[r2SCAN] MgTi4Ni5 (space group P4/mmm): elastic stiffness C11 = 177 GPa, elastic stiffness C12 = 125 GPa, elastic stiffness C13 = 116 GPa, elastic stiffness C33 = 180 GPa, elastic stiffness C44 = 50.6 GPa, elastic stiffness C66 = 60.4 GPa
[r2SCAN] monoclinic Y2CrN4 (yttrium chromium nitride) (space group P21/m, monoclinic): theoretical bandgap = 1.45 eV